Computed values

When the reaction SiCl3I* → SiCl3* + I* on Sc/Si-terminated ScSi(010) (axes c < a < b) is calculated with harmonic transition-state theory on RPBE//rev-vdW-DF2 (remark: the program warned about an electronic state; it probably has a faster way to split; no saddle, as the path falls straight to the products; a reactant or product has no intact minimum), the log10 of the backward rate constant in s⁻¹ (300 °C, per site at unit coverages) is 1.5. When the reaction Ti(CH3CH(CH3)O)2* → Ti(CH3CH(CH3)O)* + CH3CH(CH3)O* on Si-terminated C49-TiSi2(021) (axes a < c < b) is calculated with harmonic transition-state theory on rev-vdW-DF2 (remark: this method missed its lab check on barriers), the log10 of the backward rate constant in s⁻¹ (300 °C, per site at unit coverages) is 6.1. We ran harmonic transition-state theory on rev-vdW-DF2 on AlHI₂* → AlHI* + I* on Al/Co-terminated CoAl(110) (remark: this method missed its lab check on barriers; the barrier may be too low, as DFT didn't follow the whole path) and found that its log10 of the backward rate constant in s⁻¹ (300 °C, per site at unit coverages) is 6.8 and its log10 of the reaction probability per collision from the gas (300 °C) is 0.0. When MoO₂Cl₂(a) + H(a) → MoO₂Cl(a) + HCl(a) on tetragonal MoSi₂(112) (Si-terminated) is calculated with harmonic transition-state theory on RPBE//rev-vdW-DF2 (remark: the surface itself rearranges; a lower path, on which other bonds change too, may exist; only an estimate, as no saddle converged), the log10 of the backward rate constant in s⁻¹ (300 °C, per site at unit coverages) is -4.4. When the surface reaction SiCl₂I₂* → SiClI₂* + Cl* on the Ni-terminated δ-Ni₂Si(100) surface (axes b < a < c) is calculated with harmonic transition-state theory on optB88-vdW//rev-vdW-DF2 (remark: the same calculation in rev-vdW-DF2 missed its lab check on barriers; a bond is so stretched that an adsorbate may be little more than its pieces; the saddle is mainly another motion than the bond's breaking), the log10 of the backward rate constant in s⁻¹ (300 °C, per site at unit coverages) is -2.7. When the reaction Mo((CH3)3CN)2(CH3)Cl* → Mo((CH3)3CN)2Cl* + CH3* on Mo(110) is calculated with harmonic transition-state theory on RPBE//rev-vdW-DF2 (remark: further bonds break past the saddle), the log10 of the backward rate constant in s⁻¹ (300 °C, per site at unit coverages) is 4.7. When CH₄(a) → CH₃(a) + H(a) on the Rh(211) facet is calculated with harmonic transition-state theory on RPBE//rev-vdW-DF2, the log10 of the backward rate constant in s⁻¹ (300 °C, per site at unit coverages) is 7.9 and the log10 of the reaction probability per collision from the gas (300 °C) is -6.7. We ran harmonic transition-state theory on rev-vdW-DF2 on SiH₃OH(a) → SiH₂OH(a) + H(a) on the Ru(0001) facet (remark: this method missed its lab check on barriers; a bond is so stretched that an adsorbate may be little more than its pieces; it probably has a faster way to split; no saddle was found on the path; a reactant or product has no intact minimum) and found that its log10 of the backward rate constant in s⁻¹ (300 °C, per site at unit coverages) is 7.6. When the step in which adsorbed CH₂CHC(O)CHCHCHC and adsorbed O react to give adsorbed CH₂CHC(O)CHCCHC and adsorbed OH on Ni(111) is calculated with harmonic transition-state theory on RPBE//rev-vdW-DF2, the log10 of the backward rate constant in s⁻¹ (300 °C, per site at unit coverages) is 4.0. We ran harmonic transition-state theory on r²SCAN+rVV10//rev-vdW-DF2 on the reaction Al(CH3)2* + TiF4* → Al(CH3)2F* + TiF3* on Al-terminated Al3Ti(110) (remark: the same calculation in rev-vdW-DF2 missed its lab check on barriers; may include the slab's own magnetism; the saddle has no imaginary mode on a rigid slab) and found that its log10 of the backward rate constant in s⁻¹ (300 °C, per site at unit coverages) is 9.4. We ran harmonic transition-state theory on RPBE//rev-vdW-DF2 on the reaction SiBrCl3* → SiBrCl2* + Cl* on Si-terminated TaSi2(10-12) and found that its log10 of the backward rate constant in s⁻¹ (300 °C, per site at unit coverages) is 0.8 and its log10 of the reaction probability per collision from the gas (300 °C) is -13.2. We ran harmonic transition-state theory on optB88-vdW//rev-vdW-DF2 on splitting of chemisorbed AlClI₃ into adsorbed AlClI₂ and an iodine adatom on Al-terminated Al₃Ta(110) (remark: the same calculation in rev-vdW-DF2 missed its lab check on barriers) and found that its log10 of the backward rate constant in s⁻¹ (300 °C, per site at unit coverages) is 5.8. When splitting of chemisorbed SiHCl₃ into adsorbed SiHCl₂ and a chlorine adatom on Si-terminated Mo₃Si(110) is calculated with harmonic transition-state theory on RPBE//rev-vdW-DF2 (remark: DFT didn't follow the whole path), the log10 of the backward rate constant in s⁻¹ (300 °C, per site at unit coverages) is 5.2 and the log10 of the reaction probability per collision from the gas (300 °C) is -6.8. When the reaction P2* → 2 P* on Si-terminated NbSi2(10-12) is calculated with harmonic transition-state theory on r²SCAN+rVV10//rev-vdW-DF2 (remark: the same calculation in rev-vdW-DF2 missed its lab check on barriers), the log10 of the backward rate constant in s⁻¹ (300 °C, per site at unit coverages) is 4.0. We ran harmonic transition-state theory on r²SCAN+rVV10//rev-vdW-DF2 on the reaction CuCl* → Cu* + Cl* on Al-terminated θ-CuAl2(001) precovered with 15.7 Al per nm² (1.46 nm² cell) (remark: the same calculation in rev-vdW-DF2 missed its lab check on clean surfaces' barriers; the surface itself rearranges; an adsorbed state may be short-lived) and found that its log10 of the backward rate constant in s⁻¹ (300 °C, per site at unit coverages) is 8.0. We ran harmonic transition-state theory on r²SCAN+rVV10//rev-vdW-DF2 on Al(N(CH₃)₂)3(ad) + TiI₄(ad) → Al(N(CH₃)₂)3I(ad) + TiI₃(ad) on γ-TiAl(110) (Al-terminated) (remark: the same calculation in rev-vdW-DF2 missed its lab check on barriers; the energy of spin polarization is rev-vdW-DF2's; the program warned about an electronic state; close to its periodic image, so may depend on the cell's size; the slab's lower magnetic state isn't used) and found that its log10 of the backward rate constant in s⁻¹ (300 °C, per site at unit coverages) is 2.2. When the reaction CCN* → CN* + C* on Si-terminated tetragonal WSi2(112) is calculated with harmonic transition-state theory on optB88-vdW//rev-vdW-DF2 (remark: the same calculation in rev-vdW-DF2 missed its lab check on barriers; the surface itself rearranges), the log10 of the backward rate constant in s⁻¹ (300 °C, per site at unit coverages) is 4.6. We ran harmonic transition-state theory on RPBE//rev-vdW-DF2 on Pt(CH₃)(CO)₂(ads) → Pt(CH₃)(CO)(ads) + CO(ads) on PtSi(011) with Si termination, axes b < a < c (remark: a pose with a barely broken bond is lower) and found that its log10 of the backward rate constant in s⁻¹ (300 °C, per site at unit coverages) is 8.4. When the reaction AlH2(Cp)* → AlH(Cp)* + H* on Al/Ir-terminated IrAl(110) is calculated with harmonic transition-state theory on optB88-vdW//rev-vdW-DF2 (remark: the same calculation in rev-vdW-DF2 missed its lab check on barriers; the saddle has no imaginary mode on a rigid slab), the log10 of the backward rate constant in s⁻¹ (300 °C, per site at unit coverages) is 10.4 and the log10 of the reaction probability per collision from the gas (300 °C) is 0.0. When the reaction N2H4* + Cl* → NH2NH* + HCl* on Ir(111) is calculated with harmonic transition-state theory on RPBE//rev-vdW-DF2, the log10 of the backward rate constant in s⁻¹ (300 °C, per site at unit coverages) is 12.6. When CN* ⟶ C* + N* on CoSi₂(111) with Si termination is calculated with harmonic transition-state theory on rev-vdW-DF2 (remark: this method missed its lab check on barriers; the surface itself rearranges; a much lower path may exist), the log10 of the backward rate constant in s⁻¹ (300 °C, per site at unit coverages) is 6.9. We ran harmonic transition-state theory on r²SCAN+rVV10//rev-vdW-DF2 on the reaction CCC* → C2* + C* on Co/Si-terminated CoSi(100) (remark: the same calculation in rev-vdW-DF2 missed its lab check on barriers; the surface itself rearranges; the slab's lower magnetic state isn't used) and found that its log10 of the backward rate constant in s⁻¹ (300 °C, per site at unit coverages) is 8.1. When the dissociation step *Al(CH₃)Cl → *AlCl + *CH₃ on the (110) facet of W is calculated with harmonic transition-state theory on RPBE//rev-vdW-DF2 (remark: the barrier may be far too high, as the path may not begin at the reactant's lowest pose), the log10 of the backward rate constant in s⁻¹ (300 °C, per site at unit coverages) is 6.1. When splitting of chemisorbed CH₃CH₂CH₃ into adsorbed CH₃CH₂CH₂ and a hydrogen adatom on Si-terminated NiSi₂(111) is calculated with harmonic transition-state theory on RPBE//rev-vdW-DF2, the log10 of the backward rate constant in s⁻¹ (300 °C, per site at unit coverages) is -3.6 and the log10 of the reaction probability per collision from the gas (300 °C) is -19.0.